Calculations on CsRbAgSb [#40] with SCAN yield a calculated bandgap of 1.43 eV. With GGA-PBEsol, we obtain for Ba2HfS4 [#139] a mean atomic volume of 26.6 Å³/atom. Calculations on NbHfC [#156] (with the lattice vectors of NbWC) with r²SCAN yield a density of states N(E) averaged over approximately EF ± 0.2 eV of 0.701 states/eV per atom, a Fermi velocity averaged over the Fermi surface of 3.701 10⁵ m/s, an unscreened plasma energy averaged over polarisation directions of 4.955 eV, an intraband plasma frequency ωp (E ∥ ab) of 5.204 eV, a bare c-axis plasma frequency ωp,c of 4.415 eV and a directionally averaged resistivity–mean free path product of 8.695 10⁻¹⁶ Ω m². Calculations on Rb2Zn2OSeS [#8] with GAM yield a calculated bandgap of 1.94 eV.